Calculated properties

HSE06-D3(BJ)//r²SCAN+rVV10 run on a-SiO2 slab with 4.1 surface OH per nm², reaction C5H13O2Si* + H* → C3H8 + C2H6O2Si* at a full inhibitor layer of trimethoxy(propyl)silane (bound by Si(nPr)(OMe)3 + H* → SiC5H13O2* + CH4O; 2.8 per nm²), 1.45 nm² of surface per supercell (remark: r2SCAN+rVV10 missed its lab check on layers' densities and losses; one patch of a glass that a learned potential made; the slab has a lower form) finished: reaction energy with products adsorbed = -0.84 eV, energy of reaction to the separated products = -0.66 eV, byproduct desorption energy, E_des = 0.18 eV
r²SCAN+rVV10 run on clean Ru(0001) surface, reaction AlMe3 → AlMe2* + Me* (AlMe3 = trimethylaluminium) at a full inhibitor layer of aniline (bound by aniline → C6H6N* + ½ H2; 1.9 per nm²), 1.57 nm² of surface per supercell (remark: not checked against measurements) finished: reaction energy to the adsorbed products, relative to the separated reactants = -1.68 eV
rev-vdW-DF2//r²SCAN+rVV10 run on a-HfO2 slab with 6.7 surface OH per nm², reaction O-H* + Hf(MeCp)2Me(OMe) → O-Hf(MeCp)2(OMe)* + CH4 (Hf(MeCp)2Me(OMe) = methoxo(methyl)bis(methylcyclopentadienyl)hafnium) at a full inhibitor layer of acetylacetone (enol) (bound by Hacac + OH* → C5H7O2* + H2O; 3.3 per nm²), 1.19 nm² of surface per supercell (remark: not checked against measurements; a surface atom is drawn up, over an unknown barrier; one patch of a glass that a learned potential made; the separated products may be too high) finished: reaction energy between isolated reactants and isolated products = 0.17 eV
rev-vdW-DF2 run on the reaction Mo(CH2CHCH2)Cp(CO)* → Mo(CH2CHCH2)(CO)* + (Cp)* on Mo(110) (remark: this method puts whole depositions too far uphill) finished: reaction energy with each species adsorbed separately = -0.46 eV
HSE06-D3(BJ)//r²SCAN+rVV10 run on Si(100)-(2×1) with H-Si-Si-H surface dimers (one H per dimer atom), reaction Si-H* + MoO2Cl2 → Si-Cl* + MoHO2Cl at a full inhibitor layer of butylphosphonic acid (bound by BuPO3H2 + H* → PC4H10O3* + H2; 5.1 per nm²), 1.18 nm² of surface per supercell (remark: not checked against measurements) finished: reaction energy between isolated reactants and isolated products = 1.26 eV
rev-vdW-DF2 run on dissociation of adsorbed BO into adsorbed B and O on Al/Ir-terminated IrAl(110) (remark: not checked against measurements) finished: reaction energy with each species adsorbed separately = 0.95 eV
r²SCAN on r²SCAN+rVV10 geometries run on amorphous-phase Si4O5N2, reaction Si-O + NH3 → Si-NH2 + H-O of one molecule with one Si-O bond, for one representative 1.61 Å Si–O bond, attacked Si coordinated by 3 O and 1 N, leaving O by 2 Si, Si–O–Si angle 131° (remark: the same calculation in r2SCAN+rVV10 missed its lab check on reaction energies; a learned potential made the glass; the attacked bond doesn't fully break) finished: energy of the product minus that of the free molecule plus the empty glass = 1.93 eV
HSE06-D3(BJ)//r²SCAN+rVV10 run on amorphous Si3N4 with 4.3×10¹⁴ cm⁻² NH2 and 4.3×10¹⁴ cm⁻² NH, reaction N-H* + Ru(tmm)(CO)3 → N-Ru(CO)3(tmm·H)* (Ru(tmm)(CO)3 = tricarbonyl(trimethylenemethane)ruthenium) at a full inhibitor layer of benzoic acid (bound by PhCOOH + NH2* → C7H5O2* + NH3; 4.3 per nm²), less one molecule per cell,, 1.16 nm² of surface per supercell (remark: not checked against measurements; its edge-sharing tetrahedra may be unusually reactive; one patch of a glass that a learned potential made; the slab has a lower form) finished: reaction energy to the adsorbed products, relative to the separated reactants = 1.92 eV